First-principles data

Calculations on the Cu-O pair (Cu on Ru's site and interstitial O) in Ru (P63/mmc) (96-site supercell, 3.10 Å apart, sharing 2 host neighbours, O beside 4 Ru) with PBEsol on rescaled r2SCAN geometries (remark: not checked against measurements; the interaction reaches far, so further shells and periodic images may matter) yield a binding energy (positive for attraction) of 0.135 eV.